First-principles data

| compound | space group | functional | maximum atom-resolved spin moment [μB] |
|---|---|---|---|
| CaLaNi₂O₆ | No. 225 | DFT-PBEsol | 0.313 |